{"formula": "HfZrO4", "sg": "Pc", "case": "H_i–V_O pair, on the O sublattice with 1 Hf and 2 Zr neighbours, average bond length 2.11 Å, total magnetization 0 μB for q = -1 and 1 μB for q = -2, in a metastable structure at q = -1", "xc": "DD-r2SCAN", "remark": "a lower electronic state was found; such values missed their lab check", "vertical optical ionization energy, electron to the conduction band, initial charge state -2 [eV]": 1.94}